{"formula": "La2Ru2CGe2", "sg": "C2/m, #12", "case": "B substitutional on C (B_C), site fraction 1/4", "xc": "r²SCAN", "energy of substitution [eV]": -0.13}
{"formula": "W-Pt-In compound WPt6In", "sg": "P4/mmm, #123", "xc": "AM05", "density of states within about 0.4 eV of the Fermi energy [states/eV per atom]": 0.653}
{"formula": "yttrium cobalt germanide YCo2Ge2", "sg": "I4/mmm, #139", "case": "(100) surface, 5.8 Å thick film", "xc": "GGA-PBEsol", "work function [eV]": 4.22}
{"formula": "Mn-Fe-Co compound Mn2Fe3Co2", "sg": "C2/m, #12", "case": "(110) surface, 3.8 Å thick film", "xc": "MEAM (force field)", "specific surface energy [J/m^2]": 1.96}
{"formula": "Pt-Au compound PtAu", "sg": "Cmmm, #65", "case": "(100) surface, 8.3 Å thick film", "xc": "EAM (force field)", "specific surface energy [J/m^2]": 1.63}
{"formula": "zirconium tungsten aluminum carbide Zr3W3Al2C4", "sg": "P3m1, #156", "case": "Ta substitutional on Zr (Ta_Zr) (site 2 of 3), site fraction 1/12", "xc": "HSE", "remark": "doubtful: it includes the strain energy of another functional's geometry", "energy of substitution [eV]": 0.23}
{"formula": "In3Ga3P4As2", "sg": "Pmm2", "case": "neutral O interstitial, 24-atom cell, from the pure elements", "xc": "GGA-PBEsol", "E_f [eV]": -1.65}
{"formula": "Ni2CuAl4", "sg": "Amm2", "xc": "r2SCAN+rVV10", "remark": "doubtful: it includes the strain energy of another functional's geometry", "ΔHf [eV per atom]": -0.42}
{"formula": "Sr-Ca-Au-Ag compound SrCaAuAg", "sg": "F-43m, #216", "case": "(110) surface, 5.2 Å thick film", "xc": "r²SCAN", "work function [eV]": 2.41}
{"formula": "magnesium cadmium zinc telluride MgCdZn3Te5", "sg": "Imm2, #44", "case": "(100) surface, 8.8 Å thick film", "xc": "HSE", "electron affinity [eV]": 3.25}
{"formula": "Mg-Zr compound Mg4Zr5", "sg": "I4/mmm, #139", "xc": "GGA-PBEsol", "bulk elastic modulus [GPa]": 69}
{"formula": "Sc6Al2CO", "sg": "Fm-3m, #225", "case": "Zn substitutional on Al (Zn_Al), site fraction 1/8", "xc": "r2SCAN+D3(BJ)+SOC", "energy of substitution [eV]": 0.38}
{"formula": "strontium cadmium germanide SrCd2Ge2", "sg": "I4/mmm, #139", "case": "neutral antisite Cd on the Ge sublattice (Cd_Ge), supercell size: 25 atoms", "xc": "r²SCAN", "density of states within about 0.4 eV of the Fermi energy [states/eV per atom]": 0.274}
{"formula": "orpiment (arsenic trisulfide)", "sg": "P2_1/c, #14", "case": "Sb substitutional on S (Sb_S) (site 1 of 3), site fraction 1/24", "xc": "DD-RSH-CAM", "theoretical HOMO-LUMO energy gap ΔEHL [eV]": 1.354, "total spin magnetic moment of the cell [μB]": 1, "maximum local spin moment [μB]": 0.496}
{"formula": "SrCu2SnSb2", "sg": "P-3m1", "xc": "r2SCAN+SOC", "density of states within about 0.4 eV of the Fermi energy [states/eV per atom]": 0.179}
{"formula": "iron nickel zinc nitride Fe2NiZnN", "sg": "P4/mmm, #123", "case": "neutral antisite Ni on the Zn sublattice (Ni_Zn), pure-element reservoirs, 30-atom supercell", "xc": "GGA-PBEsol", "E_f [eV]": 0.60}
{"formula": "SnSi2", "sg": "P2/m", "case": "neutral H interstitial, 24-atom cell, Si-rich", "xc": "DFT-LDA", "remark": "doubtful: it includes the strain energy of another functional's geometry", "E_f [eV]": 0.84}
{"formula": "Ga3AlP2Sb2", "sg": "C2", "case": "Ge substituting for P, 1 in 8", "xc": "r2SCAN+D3(BJ)+SOC", "remark": "doubtful: it includes the strain energy of another functional's geometry", "energy of substitution [eV]": 1.47}
{"formula": "Zr2N2O", "sg": "I4/mmm, #139", "case": "(101) surface, 7.5 Å thick film", "xc": "GGA-PBEsol", "specific surface energy [J/m^2]": 1.03}
{"formula": "tantalum tungsten tin sulfide TaW2SnS8", "sg": "P3m1, #156", "xc": "optB88-vdW", "density of states within about 0.4 eV of the Fermi energy [states/eV per atom]": 0.222}
{"formula": "barium thallium chromium oxide BaTl2Cr2O8", "sg": "R-3m, #166", "case": "neutral Cr-site vacancy (V_Cr), supercell size: 26 atoms", "xc": "HSE", "theoretical widest band gap in the vicinity of the Fermi level [eV]": 2.895, "theoretical HOMO-LUMO energy gap ΔEHL [eV]": 2.895}
{"formula": "potassium barium antimonide KBaSb", "sg": "F-43m, #216", "case": "(110) surface, 14.4 Å thick film", "xc": "HSE", "theoretical bandgap energy [eV]": 1.26}
{"formula": "tungsten vanadium oxide WVO4", "sg": "P-42_1m, #113", "xc": "HISS", "density of states within about 0.4 eV of the Fermi energy [states/eV per atom]": 0.318}
{"formula": "Fe-Co-Ga compound FeCo3Ga2", "sg": "P4/mmm, #123", "xc": "GGA-PBEsol", "volume per atom [Å^3/atom]": 11.3}
{"formula": "strontium gallium oxide Sr3Ga2O6", "sg": "I4/mmm, #139", "case": "(101) surface, 11.3 Å thick film", "xc": "HSE", "theoretical bandgap energy [eV]": 2.99}
{"formula": "zirconium copper silicide ZrCu2Si2", "sg": "I4/mmm, #139", "case": "(100) surface, 7.4 Å thick film", "xc": "r2SCAN+SOC", "remark": "doubtful: it includes the strain energy of another functional's geometry", "specific surface energy [J/m^2]": 1.91}
{"formula": "Cd2Hg2ZnSe5", "sg": "I-4m2", "case": "(100) surface, 8.5 Å film", "xc": "GGA-PBEsol", "E_vac − E_VBM [eV]": 5.42}
{"formula": "HgGaSbTe", "sg": "R3m, #160", "case": "(11-20) surface, 4.4 Å thick film", "xc": "r²SCAN", "electron affinity [eV]": 3.84}
{"formula": "Ba-Pt compound Ba2Pt", "case": "slab model of the (11-20) surface, around 9 angstroms thick, outermost platinum swapped out for cobalt", "xc": "HSE", "work function [eV]": 2.14}
{"formula": "Cs2CaClI3", "sg": "Immm", "xc": "GGA-PBEsol", "remark": "without LO-TO splitting", "top zone-centre optical mode [cm^-1]": 263}
{"formula": "Pt7PdGe3Si5", "sg": "Pm, #6", "case": "neutral Si-site vacancy (V_Si) (site 4 of 5), supercell size: 32 atoms", "xc": "GGA-PBEsol", "density of states within about 0.4 eV of the Fermi energy [states/eV per atom]": 0.236}
{"formula": "manganese silicide Mn13Si3", "sg": "Pm-3m, #221", "case": "neutral Mn-site vacancy (V_Mn) (site 1 of 4), supercell size: 32 atoms", "xc": "PBEsol+DMFT", "largest local d moment surviving at long times in the paramagnet [μB]": 2.320, "largest instantaneous d-shell moment m_inst [μB]": 2.771}